crystal, symmetry, functional, average Bader volume of Ag [Å³], average Bader volume of Ni [Å³], average Bader volume of F [Å³]
Ag6NiF8, R-3, r2SCAN+U, 17.1, 8.3, 11.6